{"compound": "(Si2Ga)≡N• dangling bond near the Si3N4/polar Al0.25Ga0.75N interfaces", "system": "1.1 Å into the amorphous Si3N4 from interface 1, the metal face, (0001), of Al0.25Ga0.75N against Si3N4, total charge 0, reaction: N• + H2 → N-H + H", "method": "r2SCAN", "remark": "one path at one site in one model; not checked against measurements", "ΔE(∞), reactants and products each at infinite separation [eV]": 0.64}
{"compound": "an As dangling bond (backed by one As, one Ga and one In) near the interface of Al2O3 on As-terminated In0.5Ga0.5As(001)", "system": "1.3 Å into the In0.5Ga0.5As from interface 1, the upper As-terminated (001) face of In0.5Ga0.5As against Al2O3, total charge 0, reaction: As-H + HCl → As-Cl + H2", "method": "r2SCAN", "remark": "one path at one site in one model; not checked against measurements", "ΔE(∞), reactants and products each at infinite separation [eV]": 0.01}
{"compound": "Ge dangling bond, two Ge and one Si backbonds, near the SiO2/Si0.25Ge0.75(001) interface with relaxed Si0.25Ge0.75", "system": "0.5 Å into the Si0.25Ge0.75 from interface 2, total charge 0, reaction: Ge• + H2 → Ge-H + H", "method": "HISS", "remark": "one path at one site in one model; the same calculation in HSE06 missed its lab check", "ΔE(∞), reactants and products each at infinite separation [eV]": 1.17}
{"compound": "SiO2 on Si(001) (model 2)", "system": "Si dangling bond (backed by three Si, a model of the Pb1 centre) near the interface, 1.1 Å into the Si from interface 2, total charge 0, reaction: Si• + HF → Si-F + H", "method": "HISS", "remark": "one path at one site in one model; an end point may not be fully relaxed; not checked against measurements", "ΔE(∞), reactants and products each at infinite separation [eV]": 0.44}
{"compound": "a Ge dangling bond (backed by three Ge) near the interface of HfO2 on Ge(001)", "system": "0.7 Å into the Ge from interface 2, the lower (001) face of Ge against HfO2, total charge 0, reaction: Ge• + HF → Ge-F + H", "method": "HSE06", "remark": "one path at one site in one model; an end point may not be fully relaxed; not checked against measurements", "ΔE(∞), reactants and products each at infinite separation [eV]": 1.11}
{"compound": "Ge3≡Ge• dangling bond near the Al2O3/Ge(001) interface", "system": "0.6 Å into the Ge from interface 2, the lower (001) face of Ge against Al2O3, total charge 0, reaction: Ge• + HCl → Ge-Cl + H", "method": "HSE06", "remark": "one path at one site in one model; not checked against measurements", "ΔE(∞), reactants and products each at infinite separation [eV]": 1.98}
{"compound": "a Si dangling bond (backed by two Si and one Ge) near the interface of SiO2 on Si0.75Ge0.25(110) strained to Si", "system": "0.8 Å into the Si0.75Ge0.25 from interface 2, total charge 0, reaction: Si• + HF → Si-F + H", "method": "HISS", "remark": "one path at one site in one model; not checked against measurements", "ΔE(∞), reactants and products each at infinite separation [eV]": 0.52}
{"compound": "a Si dangling bond (backed by three C) near the interface of SiO2 on 4H-SiC(11-20)", "system": "0.8 Å into the 4H-SiC from interface 2, total charge 0, reaction: Si• + H2 → Si-H + H", "method": "HSE06", "remark": "one path at one site in one model; this method missed its lab check", "ΔE(∞), reactants and products each at infinite separation [eV]": 0.87}
{"compound": "a Si dangling bond (backed by two Si and one Ge) near the interface of HfO2/SiO2 on Si0.75Ge0.25(001) strained to Si", "system": "0.4 Å into the Si0.75Ge0.25 from interface 1, the upper (001) face of Si0.75Ge0.25 against SiO2, total charge 0, reaction: Si• + HCl → Si-Cl + H", "method": "HISS", "remark": "one path at one site in one model; an end point may not be fully relaxed; not checked against measurements", "ΔE(∞), reactants and products each at infinite separation [eV]": 0.41}
{"compound": "threefold-coordinated N with a dangling bond (bonded to three Ga) near the HfO2/GaN(0001) interface", "system": "1.2 Å into the GaN from interface 2, the N face, (000-1), of GaN against HfO2, total charge 0, reaction: N• + H2 → N-H + H", "method": "r2SCAN", "remark": "one path at one site in one model; not checked against measurements", "ΔE(∞), reactants and products each at infinite separation [eV]": 0.11}
{"compound": "a Ge dangling bond (backed by two Ge and one O) near the interface of GeO2 on Ge(001)", "system": "0.9 Å into the Ge from interface 1, total charge 0, reaction: Ge-H + HCl → Ge-Cl + H2", "method": "RPBE", "remark": "one path at one site in one model; not checked against measurements", "ΔE(∞), reactants and products each at infinite separation [eV]": 0.63}